compound; symmetry; functional; result
(112)-oriented MnIr4Ga3 surface; Pmmm; r²SCAN; work function 5.03 eV
(110)-oriented Mg2Pt surface; I4/mcm; r²SCAN; adsorption energy of whole N2 in r2SCAN -0.08 eV